Benchmark for Al(H2PO4)3 (R3c)

Density
- calculated, r²SCAN+rVV10: 2.21 g/cm³
- experiment: 2.19 g/cm³ (hexagonal, anhydrous)